DFT results

formula; space group; functional; remark; formation energy [eV atom⁻¹]
ordered SnS₀.₅Se₀.₅; Pmn2₁; SevenNet-0 (machine-learned potential); doubtful: it includes the strain energy of another functional's geometry; -0.44